Computed values

crystal	symmetry	case	method	remark	result	experiment
TiVSi₄	P2₁/m	(010) face, d_slab = 3.6 Å	DFT (r2SCAN)	doubtful: it includes the strain energy of another functional's geometry	surface energy σ 1.69 J m-2	-
Mo₄S₃Se₄Te	Pm	P_Se center (site 4 of 4), on 1 of 8 sublattice sites	DFT-PBE	doubtful: it includes the strain energy of another functional's geometry	ΔE_sub 1.19 eV	-
ordered Zr₀.₅Ti₀.₅Si₂	Amm2	(010) face, d_slab = 5.4 Å	DFT (LDA)	doubtful: it includes the strain energy of another functional's geometry	surface energy σ 2.37 J m-2	-
cubic boron arsenide	-	Ge_As center, on 1 of 16 sublattice sites	DFT-PBEsol	doubtful: the k-points may have missed a band edge, or a crossing of bands	calculated largest Eg near the Fermi energy 1.100 eV	undoped BAs (zincblende, F-43m): band gap 1.82 eV
ZrTa₂Ga₉	C2/m	(100) face, d_slab = 13.8 Å	DFT (LDA)	-	electronic density of states near the Fermi level (within about 0.2 eV) 0.400 states/eV per atom	-
Li₂ScAg₂	C2/m	-	DFT-PBE	-	electronic density of states near the Fermi level (within about 0.2 eV) 0.455 states/eV per atom	-
Hf₂CoAuSn₂	R3m	V_Hf× center (4-fold site), 24-atom cell, μi = μi(pure element)	DFT-PBEsol	-	formation energy 3.64 eV	-
Ca3Ag3P2As	P-62m	(10-10) surface, 6.0 Å film	PET-MAD-S 1.6 (machine-learned potential)	-	surface energy σ 1.09 J m-2	-